Computed values

| compound | symmetry | system | method | remark | surface energy σ [J/m²] | expt. |
|---|---|---|---|---|---|---|
| CuSc | Cmcm | (010) surface, 14.8 Å film | GGA-PBEsol | - | 1.29 | - |
| AuCd | P-6m2 | (11-20) surface, 10.6 Å film | GGA-PBEsol | - | 0.84 | - |
| Ga$_3$NPAs | Cm | (010) surface plane, 3.7 Å film | MACE-MPA-0 (machine-learned potential) | - | 0.45 | - |
| GaP | - | (110) surface plane, 5.8 Å film | r²SCAN | - | 0.97 | surface energy 1.9 J/m² (zinc-blende, (110) face) |
| trigonal Te | P3221 | (10-11) surface, 8.4 Å film | GGA-PBEsol | doubtful: it includes the strain energy of another functional's geometry | 0.36 | - |
| Ga$_3$As$_2$Bi | I$\bar{4}$m2 | (100) surface plane, 4.2 Å film | GGA-PBE | - | 0.34 | - |
| ordered W$_{0.75}$Mo$_{0.25}$ | Cmmm | (010) surface plane, 6.7 Å film | LDA | doubtful: it includes the strain energy of another functional's geometry | 3.64 | - |
| InBP$_2$ | R3m | (11$\bar{2}$0) surface plane, 7.3 Å film | MACE-MPA-0 (machine-learned potential) | - | 0.05 | - |